Calculated properties

At the PBEsol on r2SCAN+rVV10 geometries level, a freestanding (101)-oriented tetragonal Hf0.5Zr0.5O2 (P42/nmc) thin film with a thickness of 5 cation layers (cations ordered in alternating Hf and Zr planes, 4 H2O added to each face of the 45 Å² surface cell, Miller indices for a 3.6 × 3.6 × 5.2 Å cell) (remark: not checked against measurements; it may have no barrier to the lower form; sensitive to the arrangement of H; only metastable) shows a magnitude of the difference between its faces' vacuum levels of 0.02 eV.

At the r2SCAN on r2SCAN+rVV10 geometries level, a vacuum-separated ZrO2 (-101) slab containing 8 cation layers and constructed from the monoclinic structure (space group P21/c) (HF adsorbed on both faces, 1 per 35 Å² on each) (remark: not checked against measurements; sensitive to the arrangement of H) shows a magnitude of the difference between its faces' vacuum levels of 0.00 eV.

At the r2SCAN on r2SCAN+rVV10 geometries level, a free-standing (-101) film of 8 cation layers cut from monoclinic (P21/c) HfO2 (with 3 HF taken up on each face per 35 Å² cell) (remark: not checked against measurements; sensitive to the arrangement of H) shows a magnitude of the difference between its faces' vacuum levels of 0.00 eV.